Simulation summary

AlVTa$_{2}$O$_{8}$ [I$\bar{4}$] was studied in PBEsol+DMFT, where its largest long-lived d-shell local moment in the paramagnetic state equals 1.929 μ_B and its instantaneous d-shell moment (maximum over sites) equals 2.134 μ_B.
Within PBEsol+DMFT, SrCaFeN$_{2}$ [C2/m] (uniaxial strain ∥ [100]: -2.25%) is found to have a largest long-lived d-shell local moment in the paramagnetic state of 3.091 μ_B and an instantaneous d-shell moment (maximum over sites) of 3.263 μ_B.
Within PBEsol+DMFT, FeCo$_{10}$Ni [Pmm2] (at a pressure of 20 GPa) is found to have a largest long-lived d-shell local moment in the paramagnetic state of 0.972 μ_B, an instantaneous d-shell moment (maximum over sites) of 2.039 μ_B and a mass enhancement m*/m of 1.849.
Within PBEsol+DMFT, Ruddlesden–Popper Sr$_{3}$V$_{2}$O$_{7}$ (at a pressure of 3 GPa) is found to have a largest long-lived d-shell local moment in the paramagnetic state of 0.460 μ_B, an instantaneous d-shell moment (maximum over sites) of 1.575 μ_B and a mass enhancement m*/m of 1.728.
Mn2Co3NiAu2N [Fmm2] was studied in PBEsol+DMFT, where its largest long-lived d-shell local moment in the paramagnetic state equals 3.609 μ_B and its instantaneous d-shell moment (maximum over sites) equals 3.765 μ_B.
Within PBEsol+DMFT, ZrMnGaC [P$\bar{6}$m2] is found to have a largest long-lived d-shell local moment in the paramagnetic state of 0.991 μ_B, an instantaneous d-shell moment (maximum over sites) of 2.144 μ_B and a mass enhancement m*/m of 1.954.
Within PBEsol+DMFT, SrCuO$_{6}$I [P$\bar{3}$1c] (biaxial ε$_{∥}$ = -3%, (0001) plane) is found to have a largest long-lived d-shell local moment in the paramagnetic state of 1.534 μ_B and an instantaneous d-shell moment (maximum over sites) of 1.631 μ_B.
MnPt3 [P63/mmc] (on the lattice of MnFe3) was studied in PBEsol+DMFT, where its largest long-lived d-shell local moment in the paramagnetic state equals 1.121 μ_B, its instantaneous d-shell moment (maximum over sites) equals 2.214 μ_B and its mass enhancement m*/m equals 1.624.
Within PBEsol+DMFT, NiAg2Cu4 [R3m] (at 15 GPa) is found to have a largest long-lived d-shell local moment in the paramagnetic state of 0.219 μ_B, an instantaneous d-shell moment (maximum over sites) of 0.998 μ_B and a mass enhancement m*/m of 1.512.
Within PBEsol+DMFT, Co$_{9}$ZnGa$_{2}$ [P4/mmm] (-4.5% (001) biaxial strain, out-of-plane dimension fixed) is found to have a largest long-lived d-shell local moment in the paramagnetic state of 0.552 μ_B, an instantaneous d-shell moment (maximum over sites) of 1.490 μ_B and a mass enhancement m*/m of 1.914.
CoNi [Pm$\bar{3}$m] was studied in PBEsol+DMFT, where its largest long-lived d-shell local moment in the paramagnetic state equals 1.404 μ_B, its instantaneous d-shell moment (maximum over sites) equals 1.776 μ_B and its mass enhancement m*/m equals 4.095.
FeSb$_{2}$O$_{6}$ [P$\bar{3}$1m] (P$\bar{3}$1m ordered phase, 33% dissimilar pairs) was studied in PBEsol+DMFT, where its largest long-lived d-shell local moment in the paramagnetic state equals 4.613 μ_B and its instantaneous d-shell moment (maximum over sites) equals 4.656 μ_B.
Within PBEsol+DMFT, MnFe$_{7}$ [I4/mmm] is found to have a largest long-lived d-shell local moment in the paramagnetic state of 1.835 μ_B and an instantaneous d-shell moment (maximum over sites) of 2.630 μ_B.
Within PBEsol+DMFT, Na$_{3}$CrH$_{6}$ [C2/m] is found to have a largest long-lived d-shell local moment in the paramagnetic state of 3.272 μ_B and an instantaneous d-shell moment (maximum over sites) of 3.449 μ_B.
Within PBEsol+DMFT, FeRh$_{4}$In$_{5}$ [P4/mmm] is found to have a largest long-lived d-shell local moment in the paramagnetic state of 1.833 μ_B and an instantaneous d-shell moment (maximum over sites) of 2.286 μ_B.
TiFe2Si [Fm-3m] was studied in PBEsol+DMFT, where its largest long-lived d-shell local moment in the paramagnetic state equals 0.034 μ_B and its instantaneous d-shell moment (maximum over sites) equals 1.594 μ_B.